DFT results

At the HSE06 level, a (11-20) slab of rhombohedral CaScSe2 (R-3m, #166) (7.9 Å slab) shows a theoretical band gap of 0.00 eV.
According to HSE06, a (100) slab of tetragonal Mg7InSn2 (I4/mmm, #139) (4.8 Å slab) (remark: doubtful: it includes the strain energy of another functional's geometry) has a surface energy of 0.62 J/m2.
According to MACE-MPA-0 (machine-learned potential), a (100) slab of orthorhombic BaNi2Si (Pmmn, #59) (4.0 Å slab) has a surface energy of 1.01 J/m2.
According to PBEsol+DMFT, CaCo2BP (I4mm) has a theoretical band gap of 0.00 eV.
At the OFR2 level, the (001) surface of TaNbC2 (I41/amd) (11.1 Å film) shows a density of states within about 0.2 eV of the Fermi level of 0.362 states/eV per atom.
At the PET-OMat-S (machine-learned potential) level, tetragonal Cs5HBr4 (I4/mmm, #139) shows a shear modulus (Hill average) of 5.13 GPa, a Young's modulus (Hill average) of 13.15 GPa, an elastic constant C11 of 16.54 GPa, an elastic constant C12 of 9.93 GPa, an elastic constant C13 of 3.81 GPa and an elastic constant C33 of 21.90 GPa.
According to PBEsol, a (11-20) slab of rhombohedral Na4BaAs2 (R-3m, #166) (12.5 Å slab) has a theoretical smallest direct gap of 0.378 eV.
According to GAM, a (11-20) slab of rhombohedral Rh3Co4 (R-3m, #166) (6.5 Å slab) has a magnetic moment of 1.51 μB/atom.
According to r2SCAN, a (101) slab of tetragonal KRh2As2 (I4/mmm, #139) (11.4 Å slab) has a mean distance to the nearest neighbour of 2.591 Å, a distance between the film's outermost nuclei of 10.57 Å and a shortest distance between two atoms of 2.344 Å.
According to PET-OMAD-S (machine-learned potential), monoclinic Nb2ZrVB3 (Cm, #8) has a formation energy of -0.39 eV/atom.
At the PBEsol level, the (110) surface of KLiZnO2 (C2/m) (9.4 Å film) shows an electron affinity of 1.92 eV.
According to WC, hexagonal BaAu3Bi3 (P63/m, #176) has a density of states within about 0.4 eV of the Fermi level of 0.374 states/eV per atom.